First-principles data

crystal & system & theory & remark & result \\
\hline
monoclinic (P21/c) Hf0.5Zr0.5O2 & clamped to the polar phase's (111) plane at 0% biaxial strain, in its own lowest orientation, one quasi-random Hf16Zr16O64 cell & DFT-PBEsol & not checked against measurements; the monoclinic phase is strongly distorted & average clamped static dielectric constant 25.2; εzz(0) at fixed strain, z along the film normal, long axis ≈55° and twofold axis ≈55° from z, z within its acute angle 22.1; orientationally averaged ε∞ 5.11; smallest principal static relative permittivity, strain-clamped 16.8; intermediate principal value of the clamped static dielectric tensor 24.0; maximum principal value of the clamped static dielectric tensor (constant strain) 34.9 \\
tetragonal (P42/nmc) ZrO2 with Ce on 9.38% of the cation sites & stress-free, one quasi-random Zr29Ce3O64 cell & DFT-HSE06 & the same calculation in r2SCAN+rVV10 missed its lab check & average clamped static dielectric constant 49.4; smallest principal static relative permittivity, strain-clamped 20.1; intermediate principal value of the clamped static dielectric tensor 62.1; maximum principal value of the clamped static dielectric tensor (constant strain) 65.9 \\
polar orthorhombic (space group No. 29) Hf0.5Zr0.5O2 co-substituted with Al (3.12% of cation sites) and Ga (3.12% of cation sites) plus compensating O-site vacancies (1.56% of O sites) & 0 GPa, Hf15Zr15AlGaO63 quasirandom supercell, single configuration & DFT-HSE06 & - & average clamped static dielectric constant 24.4; static dielectric constant along the long a axis at fixed strain 19.9; εb at fixed strain (static) 25.5; static k value along the polar c axis at fixed strain 27.6 \\
a (001) superlattice of perovskite SrTiO3 and CaHfO3 & 1 and 1 cation planes in turn, stress-free, space group Pc, pseudocubic axes a ≤ b, single domain at 0 K and fixed strain & r2SCAN+rVV10 with PBEsol's Born charges and ε∞ & this method missed its lab check; the cell is polar, so this may be a frozen ferroelectric's response; omits the quantum motion that keeps real SrTiO3 non-polar & directionally averaged static relative permittivity εr 44.7; static εr normal to the layers 51.8; static k-value in the a direction 41.1; static κ along the b axis 41.1; c-axis static dielectric constant 51.9 \\
polar orthorhombic (Pca21) HfO2 with Sc on 12.5% of the cation sites and compensating vacancies on 3.12% of the O sites & (111) growth plane, 0% biaxial strain, disorder represented by a single quasi-random Hf28Sc4O62 supercell & DFT (LDA) & not checked against measurements & average clamped static dielectric constant 21.7; out-of-plane static dielectric constant at fixed strain 21.2; orientationally averaged ε∞ 5.09; static dielectric constant along the long a axis at fixed strain 19.3; εb at fixed strain (static) 22.1; static k value along the polar c axis at fixed strain 23.6 \\
polar orthorhombic (Pca21) ZrO2 with Sc on 6.25% of the cation sites and compensating vacancies on 1.56% of the O sites & (111) growth plane, -3% biaxial strain, disorder represented by a single quasi-random Zr30Sc2O63 supercell & DFT-r2SCAN & not checked against measurements & average clamped static dielectric constant 24.7; out-of-plane static dielectric constant at fixed strain 25.5; orientationally averaged ε∞ 4.99; static dielectric constant along the long a axis at fixed strain 20.3; εb at fixed strain (static) 24.6; static k value along the polar c axis at fixed strain 29.2 \\
Sr2TiO4 (Ruddlesden-Popper) & (001) film clamped to the lattice of SrMoO3, space group Fmm2, the ideal Ruddlesden-Popper cell's axes a ≤ b, single domain at 0 K and fixed strain & DFT (LDA) & the same calculation in r2SCAN+rVV10 missed its lab check; functionals disagree on how polar it is; the cell is polar, so this may be a frozen ferroelectric's response; its symmetry isn't settled & directionally averaged static relative permittivity εr 1540; static relative permittivity along the film normal 16.7; static k-value in the a direction 2300; static κ along the b axis 2300; c-axis static dielectric constant 16.7 \\
t-Hf0.5Zr0.5O2:La (P42/nmc) with 6.25% La on the cation sublattice and 1.56% charge-compensating V_O on the O sublattice & epitaxial constraint: polar phase (001), biaxial strain -3%, orientation of lowest energy for this phase, 1 SQS, Hf15Zr15La2O63 & r2SCAN+rVV10 & this method missed its lab check; the tetragonal cell is distorted, and is tetragonal only on average; functionals disagree widely & average clamped static dielectric constant 44.3; out-of-plane static dielectric constant at fixed strain, with the fourfold axis along the film normal 20.6; smallest principal static relative permittivity, strain-clamped 20.3; intermediate principal value of the clamped static dielectric tensor 40.2; maximum principal value of the clamped static dielectric tensor (constant strain) 72.5 \\
Hf0.5Zr0.5O2 with the monoclinic P21/c structure, Lu acceptors on 6.25% of the cation sublattice, O-site vacancies (1.56%) providing charge compensation & epitaxial constraint: polar phase (111), biaxial strain +2%, orientation of lowest energy for this phase, 1 SQS, Hf15Zr15Lu2O63 & DFT-PBEsol & not checked against measurements & average clamped static dielectric constant 20.2; static permittivity normal to the film at fixed strain, with its long axis at about 55° to the film's normal, its twofold axis at about 55° to the film's normal and the normal within its obtuse angle 20.6; orientationally averaged ε∞ 5.21; smallest principal static relative permittivity, strain-clamped 17.0; intermediate principal value of the clamped static dielectric tensor 21.4; maximum principal value of the clamped static dielectric tensor (constant strain) 22.3 \\
perovskite (BaTiO3)_8 containing 1 substitutional Mg at Ba positions & P4mm, relaxed at zero stress, pseudocubic axes a ≤ b ≤ c, monodomain, mechanically clamped response at 0 K & DFT (LDA) & the same calculation in r2SCAN+rVV10 missed its lab check; the cell is polar, so this may be a frozen ferroelectric's response & directionally averaged static relative permittivity εr 113; static k-value in the a direction 158; static κ along the b axis 158; c-axis static dielectric constant 23.2 \\
perovskite polymorph of SrTiO3 & (110) film at +1% biaxial strain, space group Cc, pseudocubic axes a ≤ b, single domain at 0 K and fixed strain & DFT-PBEsol & the same calculation in r2SCAN+rVV10 missed its lab check; a very soft mode makes the permittivity uncertain normal to the film; the cell is polar, so this may be a frozen ferroelectric's response; omits the quantum motion that keeps real SrTiO3 non-polar & directionally averaged static relative permittivity εr 237; static relative permittivity along the film normal 234; static k-value in the a direction 307; static κ along the b axis 307; c-axis static dielectric constant 96.7 \\
t-Hf0.5Zr0.5O2:Y (P42/nmc) with 12.5% Y on the cation sublattice and 3.12% charge-compensating V_O on the O sublattice & 0 GPa, Hf14Zr14Y4O62 quasirandom supercell, single configuration & DFT-r2SCAN & the same calculation in r2SCAN+rVV10 missed its lab check; the tetragonal cell is distorted, and is tetragonal only on average & average clamped static dielectric constant 37.4; smallest principal static relative permittivity, strain-clamped 24.7; intermediate principal value of the clamped static dielectric tensor 37.0; maximum principal value of the clamped static dielectric tensor (constant strain) 50.4 \\
polar orthorhombic (Pca21) Hf0.5Zr0.5O2 with Sr on 3.12% of the cation sites and compensating vacancies on 1.56% of the O sites & (111) growth plane, 0% biaxial strain, disorder represented by a single quasi-random Zr16Hf15SrO63 supercell & DFT (LDA) & not checked against measurements & average clamped static dielectric constant 23.0; out-of-plane static dielectric constant at fixed strain 23.3; orientationally averaged ε∞ 5.27; static dielectric constant along the long a axis at fixed strain 20.3; εb at fixed strain (static) 24.6; static k value along the polar c axis at fixed strain 24.2 \\
monoclinic (P21/c) ZrO2 with Ca on 3.12% of the cation sites and compensating vacancies on 1.56% of the O sites & clamped to the polar phase's (001) plane at -2% biaxial strain, in its own lowest orientation, one quasi-random Zr31CaO63 cell & DFT-r2SCAN & not checked against measurements & average clamped static dielectric constant 18.9; out-of-plane static permittivity at fixed strain, long axis along the film normal and twofold axis in plane 16.2; orientationally averaged ε∞ 4.81; smallest principal static relative permittivity, strain-clamped 15.9; intermediate principal value of the clamped static dielectric tensor 20.1; maximum principal value of the clamped static dielectric tensor (constant strain) 20.7 \\
t-Hf0.5Zr0.5O2:Sm (P42/nmc) with 18.8% Sm on the cation sublattice and 4.69% charge-compensating V_O on the O sublattice & 0 GPa, Hf13Zr13Sm6O61 quasirandom supercell, single configuration & DFT (LDA) & the same calculation in r2SCAN+rVV10 missed its lab check; the tetragonal cell is distorted, and is tetragonal only on average; nearer to cubic than to tetragonal & average clamped static dielectric constant 26.7; smallest principal static relative permittivity, strain-clamped 25.1; intermediate principal value of the clamped static dielectric tensor 27.2; maximum principal value of the clamped static dielectric tensor (constant strain) 27.9 \\
tetragonal (P42/nmc) Hf0.5Zr0.5O2 co-doped with 3.12 at.% Ge and 3.12 at.% Ti (cation basis) & 0 GPa, Hf15Zr15GeTiO64 quasirandom supercell, single configuration & r2SCAN+rVV10 & this method missed its lab check; the cell is held, and may deform if free & average clamped static dielectric constant 61.8; smallest principal static relative permittivity, strain-clamped 18.7; intermediate principal value of the clamped static dielectric tensor 69.3; maximum principal value of the clamped static dielectric tensor (constant strain) 97.3 \\
HfO2 with the monoclinic P21/c structure, Mg acceptors on 3.12% of the cation sublattice, O-site vacancies (1.56%) providing charge compensation & epitaxial constraint: polar phase (111), biaxial strain +2%, orientation of lowest energy for this phase, 1 SQS, Hf31MgO63 & r2SCAN+rVV10 & not checked against measurements & average clamped static dielectric constant 18.0; static permittivity normal to the film at fixed strain, with its long axis at about 55° to the film's normal, its twofold axis at about 55° to the film's normal and the normal within its obtuse angle 19.2; orientationally averaged ε∞ 4.64; smallest principal static relative permittivity, strain-clamped 15.3; intermediate principal value of the clamped static dielectric tensor 19.1; maximum principal value of the clamped static dielectric tensor (constant strain) 19.7 \\
monoclinic (P21/c) Hf0.5Zr0.5O2 with Ca on 6.25% of the cation sites and compensating vacancies on 3.12% of the O sites & clamped to the polar phase's (001) plane at 0% biaxial strain, in its own lowest orientation, one quasi-random Hf15Zr15Ca2O62 cell & r2SCAN+rVV10 & not checked against measurements & average clamped static dielectric constant 18.0; out-of-plane static permittivity at fixed strain, long axis along the film normal and twofold axis in plane 15.4; orientationally averaged ε∞ 4.62; smallest principal static relative permittivity, strain-clamped 15.1; intermediate principal value of the clamped static dielectric tensor 19.3; maximum principal value of the clamped static dielectric tensor (constant strain) 19.5 \\
polar orthorhombic (Pca21) ZrO2 with Ba on 6.25% of the cation sites and compensating vacancies on 3.12% of the O sites & (001) growth plane, -2% biaxial strain, disorder represented by a single quasi-random Zr30Ba2O62 supercell & DFT-r2SCAN & not checked against measurements & average clamped static dielectric constant 24.7; out-of-plane static dielectric constant at fixed strain 29.0; orientationally averaged ε∞ 4.98; static dielectric constant along the long a axis at fixed strain 21.4; εb at fixed strain (static) 23.9; static k value along the polar c axis at fixed strain 29.0 \\
monoclinic (P21/c) HfO2 with Si on 6.25% of the cation sites & clamped to the polar phase's (001) plane at -1% biaxial strain, in its own lowest orientation, one quasi-random Hf30Si2O64 cell & r2SCAN+rVV10 & not checked against measurements; the monoclinic phase is strongly distorted & average clamped static dielectric constant 18.4; out-of-plane static permittivity at fixed strain, long axis along the film normal and twofold axis in plane 16.3; orientationally averaged ε∞ 4.49; smallest principal static relative permittivity, strain-clamped 15.6; intermediate principal value of the clamped static dielectric tensor 17.4; maximum principal value of the clamped static dielectric tensor (constant strain) 22.1 \\
Si-doped tetragonal Hf0.5Zr0.5O2 (P42/nmc) with 6.25% of the cation sites substituted & epitaxial constraint: polar phase (001), biaxial strain -3%, orientation of lowest energy for this phase, 1 SQS, Hf15Zr15Si2O64 & DFT-r2SCAN & the same calculation in r2SCAN+rVV10 missed its lab check; the tetragonal cell is distorted, and is tetragonal only on average & average clamped static dielectric constant 25.4; out-of-plane static dielectric constant at fixed strain, with the fourfold axis along the film normal 19.7; smallest principal static relative permittivity, strain-clamped 19.5; intermediate principal value of the clamped static dielectric tensor 25.9; maximum principal value of the clamped static dielectric tensor (constant strain) 31.0 \\
tetragonal (P42/nmc) Hf0.5Zr0.5O2 with Sc on 6.25% of the cation sites and compensating vacancies on 1.56% of the O sites & clamped to the polar phase's (111) plane at +1% biaxial strain, in its own lowest orientation, one quasi-random Hf15Zr15Sc2O63 cell & DFT-r2SCAN & the same calculation in r2SCAN+rVV10 missed its lab check; the tetragonal cell is distorted, and is tetragonal only on average; functionals disagree widely & average clamped static dielectric constant 36.4; zero-frequency out-of-plane permittivity, strain-clamped, with the fourfold axis roughly 55° from the film normal 31.7; smallest principal static relative permittivity, strain-clamped 18.9; intermediate principal value of the clamped static dielectric tensor 38.8; maximum principal value of the clamped static dielectric tensor (constant strain) 51.5 \\
Pca2₁ HfO2 with 6.25% Ti on the cation sites & (001) growth plane, -3% biaxial strain, disorder represented by a single quasi-random Hf30Ti2O64 supercell & DFT-r2SCAN & not checked against measurements & average clamped static dielectric constant 21.0; out-of-plane static dielectric constant at fixed strain 22.2; orientationally averaged ε∞ 4.87; static dielectric constant along the long a axis at fixed strain 18.7; εb at fixed strain (static) 21.9; static k value along the polar c axis at fixed strain 22.2 \\
polar Pca2₁ phase of ZrO2 with 12.5 cat.% Gd and 12.5 cat.% Nb & 0 GPa, Zr24Gd4Nb4O64 quasirandom supercell, single configuration & r2SCAN+rVV10 & - & average clamped static dielectric constant 28.6; static dielectric constant along the long a axis at fixed strain 23.0; εb at fixed strain (static) 30.5; static k value along the polar c axis at fixed strain 32.4 \\
Ba3Zr2O7 (Ruddlesden-Popper) & (001) film at 0% biaxial strain, space group Cmcm, the ideal Ruddlesden-Popper cell's axes a ≤ b, single domain at 0 K and fixed strain & DFT (LDA) & not checked against measurements; functionals give different space groups & directionally averaged static relative permittivity εr 39.8; static relative permittivity along the film normal 24.2; static k-value in the a direction 47.6; static κ along the b axis 47.6; c-axis static dielectric constant 24.2 \\
tetragonal (P42/nmc) ZrO2 with Si on 12.5% of the cation sites & stress-free, one quasi-random Zr28Si4O64 cell & DFT (LDA) & the same calculation in r2SCAN+rVV10 missed its lab check; the tetragonal cell is distorted, and is tetragonal only on average & average clamped static dielectric constant 27.3; smallest principal static relative permittivity, strain-clamped 19.6; intermediate principal value of the clamped static dielectric tensor 30.1; maximum principal value of the clamped static dielectric tensor (constant strain) 32.2 \\
rutile TiO2 with 1 Al for Ti and 1 Ta for Ti in 8 formula units & lowest arrangement found, (101) film clamped to the lattice of SnO2, space group P1, the ideal rutile cell's axes, single domain at 0 K and fixed strain & DFT (LDA) & the same calculation in r2SCAN+rVV10 missed its lab check; for one orientation of the dopants; undoped rutile TiO2 comes out much too soft & directionally averaged static relative permittivity εr 113; static relative permittivity along the film normal 88.9; static k-value in the a direction 133; static κ along the b axis 110; c-axis static dielectric constant 96.0 \\
monoclinic (P21/c) HfO2 with Gd on 6.25% of the cation sites and F on 3.12% of the anion sites & stress-free, one quasi-random Hf30Gd2O62F2 cell & DFT-HSE06 & - & average clamped static dielectric constant 16.9; smallest principal static relative permittivity, strain-clamped 14.5; intermediate principal value of the clamped static dielectric tensor 17.3; maximum principal value of the clamped static dielectric tensor (constant strain) 18.9 \\
perovskite polymorph of CaTiO3 & (001) film clamped to the lattice of SrVO3, space group P21/m, pseudocubic axes a ≤ b, single domain at 0 K and fixed strain & r2SCAN+rVV10 with PBEsol's Born charges and ε∞ & this method missed its lab check; functionals disagree over twofold along one direction; r2SCAN+rVV10 overestimates undoped CaTiO3's permittivity & directionally averaged static relative permittivity εr 790; static relative permittivity along the film normal 382; static k-value in the a direction 840; static κ along the b axis 1150; c-axis static dielectric constant 380 \\
polar orthorhombic (Pca21) Hf0.5Zr0.5O2 with Ba on 3.12% of the cation sites and compensating vacancies on 1.56% of the O sites & (001) film at 0% biaxial strain, one quasi-random Zr16Hf15BaO63 cell & DFT (LDA) & not checked against measurements & average clamped static dielectric constant 23.1; out-of-plane static dielectric constant at fixed strain 24.3; orientationally averaged ε∞ 5.31; static dielectric constant along the long a axis at fixed strain 20.5; εb at fixed strain (static) 24.6; static k value along the polar c axis at fixed strain 24.3 \\
P42/nmc-phase Hf0.75Zr0.25O2 with 3.12% O-site vacancies left uncompensated & 0 GPa, Hf24Zr8O62 quasirandom supercell, single configuration & DFT-r2SCAN & the same calculation in r2SCAN+rVV10 missed its lab check; functionals disagree widely & average clamped static dielectric constant 98.7; smallest principal static relative permittivity, strain-clamped 17.9; intermediate principal value of the clamped static dielectric tensor 137.9; maximum principal value of the clamped static dielectric tensor (constant strain) 140.5 \\
t-Hf0.5Zr0.5O2:Gd (P42/nmc) with 6.25% Gd on the cation sublattice and 1.56% charge-compensating V_O on the O sublattice & epitaxial constraint: polar phase (001), biaxial strain -3%, orientation of lowest energy for this phase, 1 SQS, Hf15Zr15Gd2O63 & DFT-PBEsol & the same calculation in r2SCAN+rVV10 missed its lab check & average clamped static dielectric constant 42.5; out-of-plane static dielectric constant at fixed strain, with the fourfold axis along the film normal 22.0; smallest principal static relative permittivity, strain-clamped 22.0; intermediate principal value of the clamped static dielectric tensor 49.6; maximum principal value of the clamped static dielectric tensor (constant strain) 55.9 \\